Calculated properties

At the r²SCAN level, HoCuSnCl6 [P3, no. 143] shows a theoretical density of 3.53 g cm⁻³ and a signed distance to the hull of all other phases (positive above) of 39 meV per atom.

At the LDA level, Nb2Te [P4/mmm, no. 123] shows a theoretical density of 8.40 g cm⁻³ and a Fermi-level density of states of 0.80 per eV per atom.

According to r²SCAN+rVV10, CaNiSi2 [Cmcm, no. 63] has a theoretical density of 3.89 g cm⁻³, a signed distance to the hull of all other phases (positive above) of -11 meV per atom, a cohesive energy per atom of 4.81 eV per atom and a Fermi-level density of states of 0.39 per eV per atom.

According to r²SCAN+rVV10, zinc blende Sn0.5Si0.5 has a theoretical density of 4.52 g cm⁻³, a signed distance to the hull of all other phases (positive above) of 146 meV per atom and a cohesive energy per atom of 4.00 eV per atom.

At the r²SCAN level, SiSe2 [I-42d] shows a theoretical density of 3.89 g cm⁻³, a signed distance to the hull of all other phases (positive above) of 17 meV per atom and a cohesive energy per atom of 3.75 eV per atom. When SiSe2 (Ibam) is measured, the density is 3.65 g/cm³. When SiSe2 (phase not stated) is measured, the cohesive energy is 3.61 eV per atom (heats of formation).

According to r²SCAN, CdBeSi2O6 [C222] has a theoretical density of 3.57 g cm⁻³ and a cohesive energy per atom of 5.74 eV per atom.

At the r²SCAN level, A15 Nb3Pb shows a theoretical density of 10.53 g cm⁻³ and a Fermi-level density of states of 1.61 per eV per atom.

At the GGA-PBE level, Na4HgTlSb [R3m] shows a theoretical density of 5.02 g cm⁻³, a signed distance to the hull of all other phases (positive above) of 45 meV per atom, a cohesive energy per atom of 1.60 eV per atom and a Fermi-level density of states of 0.34 per eV per atom.

At the r²SCAN level, CsNbB2O6 [Pmn2_1, no. 31] shows a theoretical density of 3.86 g cm⁻³, a signed distance to the hull of all other phases (positive above) of -12 meV per atom and a cohesive energy per atom of 6.37 eV per atom.

At the r²SCAN level, Ba2In3Ga [Cm] shows a theoretical density of 6.15 g cm⁻³, a signed distance to the hull of all other phases (positive above) of 22 meV per atom, a cohesive energy per atom of 2.96 eV per atom and a Fermi-level density of states of 0.18 per eV per atom.

At the r²SCAN+rVV10 level, Tl2PbBi2O6 [P-3, no. 147] shows a theoretical density of 8.57 g cm⁻³, a signed distance to the hull of all other phases (positive above) of 86 meV per atom and a cohesive energy per atom of 3.77 eV per atom.

At the r²SCAN level, YIn2 [Imma] shows a theoretical density of 6.88 g cm⁻³, a signed distance to the hull of all other phases (positive above) of 30 meV per atom, a cohesive energy per atom of 3.54 eV per atom and a Fermi-level density of states of 0.58 per eV per atom.